nitrided SiO2 on (001) silicon, Si atom (bonded to 1 F at 1.60 Å and 3 Si at 2.34 to 2.40 Å; bonded to the added F; 1.4 Å into the Si from the interface) at a Si dangling bond (backed by three Si) with added F (charge 0; 0.6 Å into the Si from the interface) in a stack
functional: r2SCAN ΔSCF on HSE06 geometries
remark: atoms' shifts narrowly missed their lab check; one small model of the interface; the frozen core made Si's shifts 12% too large in test molecules
Si 2p binding energy shift with respect to the average in the interior of defect-free silicon: 1.13 eV

monoclinic HfO2, (C_{O}–Si_{Hf}) defect complex, charge -2, on the O site with 4 Hf at 2.14 to 2.25 Å, atom: Si with 3 O at 1.67 to 1.80 Å and 1 C at 1.84 Å, part of the defect
functional: HSE06 ΔSCF on r2SCAN geometries
remark: such values missed their lab check; the frozen core may make Si's shifts 10 to 20% too large
Si 2p binding energy minus that of silicon substituting for hafnium in charge state 0: -1.74 eV

low quartz (SiO2), point defect C_{O}, charge -2, atom: Si with 3 O at 1.63 to 1.65 Å and 1 C at 1.78 Å, part of the defect
functional: PBEsol ΔSCF on r2SCAN geometries
remark: such values missed their lab check; the frozen core may make Si's shifts 10 to 20% too large
Si 2p core-level binding energy shift from the defect-free crystal: -2.93 eV

zinc-blende SiGe (space group F-43m), P on Ge's site next to P on Si's site, an ordered alloy, charge 0, atom: Si with 1 P at 2.26 Å and 3 Ge at 2.38 to 2.42 Å, 2.3 Å from the defect
functional: PBEsol ΔSCF on r2SCAN geometries
remark: such values missed their lab check; one k-point can split like atoms by about 0.3 eV; the frozen core may make Si's shifts 10 to 20% too large
Si 2p core-level binding energy shift from the defect-free crystal: 0.29 eV